Calculations on orthorhombic Ni₂GaSb [Pmn2₁, orthorhombic] (under biaxial strain of +3.6% in the (001) plane, other dimensions fixed) with DFT (PBEsol) yield an average distance from each atom to its closest neighbor of 2.474 Å, a shortest Sb–X distance (X in the first shell) of 2.520 Å and a longest Sb–X distance (X = first-shell neighbor) of 2.679 Å.